DFT results

Compound  Symmetry  Case  Method  Electron work function (of the face with B) [eV]
MoSi2  I4/mmm  cleavage through a sheet of interstitial B in the (001) plane, C11b structure with 2.44 B atoms per nm² (equivalently 1 per 4 2D primitive cells), neutral cell, separation between planes 1.33 Å apart, both faces terminated by Si, relaxed fracture surface with B on it  DFT (r2SCAN)  4.7